Calculated properties

Calculations on a Sr–Cl defect pair (Sr$_{Zr}$–Cl$_{O}$) in m-ZrO$_2$ (charge -2, spin 1/2, on the O site with 3 Zr at a mean 2.09 Å, about C1 symmetry, nucleus: Zr with 7 O at 2.05 to 2.27 Å, 5.57 Å from the atom with the most spin) with PBEsol on HSE06 geometries (remark: not checked against measurements) yield a ⁹¹Zr quadrupole coupling constant C$_Q$ of -25.5 MHz.

Calculations on a vacancy–vacancy defect pair (Va$_{Si}$–Va$_{O}$) in zircon-type ZrSiO$_4$ (charge -1, spin 1/2, about C1 symmetry, nucleus: Zr with 8 O at 1.92 to 2.38 Å, 4.51 Å from the atom with the most spin) with r2SCAN on HSE06 geometries (remark: this charge is never the stable one; the sign means little, as η is near 1) yield a ⁹¹Zr quadrupole coupling constant C$_Q$ of 42.0 MHz.

With PBEsol on HSE06 geometries, we obtain for Al on Zr's site next to interstitial H in HfZrO4 (Pc) (polar orthorhombic phase, Hf and Zr in alternate (001) planes, charge -1, spin 1/2, about C1 symmetry, nucleus: Zr with 7 O at 2.09 to 2.48 Å, with the most spin) (remark: not checked against measurements; this charge is never the stable one) a ⁹¹Zr quadrupole coupling constant C$_Q$ of 19.3 MHz.